DFT results

Li4Br3Cl in Pm-3m, Te atom occupying a Br lattice site, substituted fraction x = 1/12; DFT-PBE; calculated widest gap near the Fermi level 3.436 eV; calculated gap between filled and empty levels 0.386 eV
YLaGa2O6 in R32; DFT-PBE (remark: doubtful); hole mass (harmonic mean over directions) 1.705 m_e
TiGe2O6 in C2, (001) surface, 5.8 Å film; DFT (LDA); surface energy 1.59 J/m²
InCuNi2Sb in P3m1; DFT-PBEsol; lattice constant a 4.155 Å; lattice constant c 5.209 Å